First-principles data

Task: estimate the r2SCAN result for interstitial N at the coincidence interface of Si-terminated CoSi2(111) with bcc Ta(110) (1 solute per 1.22 nm², 5:8 surface unit cell match, twist angle 24.7°, Ta strain 0.5% and -1.5%) (remark: not checked against measurements; an idealized interface, with no sites tried inside the Ta; the conductor would break within itself first).
Answer: free-surface segregation energy from its most stable form, which pushes one Co off its site into an interstice, in bulk CoSi2 (negative if bound) (solute on the Ta fracture surface) -4.57 eV

Task: estimate the r2SCAN result for interstitial C at the Σ9 (221)[1-10] symmetric tilt grain boundary in fluorite CoSi2 (one solute per 1.27 nm² of boundary area) (remark: not checked against measurements; it's nearly two separate defects in one place; on the faces it's nearly two separate defects).
Answer: free-surface segregation energy from its most stable form, which pushes one Co off its site into an interstice, in bulk CoSi2 (negative if bound) (solute left where the cleavage finds it) -0.17 eV